Computed values

When an O atom (bonded to 1 In, 2 Ga and 1 Zn; to 1 In and 2 Ga without the defect; 3.40 Å from the defect) at an O vacancy holding one H (charge +1; as H on metal; the missing O was bonded to 1 Ga and 2 Zn; nearest metals Zn at 2.1 Å, Ga at 2.2 Å, Zn at 2.5 Å, Zn at 3.3 Å and Ga at 3.8 Å) in low-density amorphous InGaZnO4 (5.53 g/cm³) is calculated with r2SCAN (remark: not checked against measurements; a learned potential made the glass; includes a lasting rearrangement of the glass; without the cell's charged background, about 0.2 eV higher per unit of positive charge; with the core hole its sign may differ), the O 1s binding energy shift in the initial-state approximation, relative to the O mean in the pristine film is 0.65 eV and the ΔEB(O 1s, initial state) with respect to the same site in the defect-free cell is 0.54 eV.